Simulation summary

Crystal & Space group & Case & Method & Remark & Surface energy [J/m²] \\
\hline
rhombohedral CNVZr(11-20) surface & R-3m, No. 166 & 6.2 Å film & DFT-LDA & doubtful: it includes the strain energy of another functional's geometry & 2.83 \\
trigonal LaMgNi2Si2(11-20) surface & P-3m1, No. 164 & 6.1 Å film & DFT (PBEsol) & - & 1.50 \\
tetragonal BaIrRhSn2(1 0 0) surface & I-4m2, No. 119 & 4.4 Å film & r²SCAN+SOC & - & 0.96 \\
tetragonal ordered SrSe0.8Te0.2(1 0 0) surface & I4/m, No. 87 & 19.9 Å film & GAM & doubtful: it includes the strain energy of another functional's geometry & 0.44 \\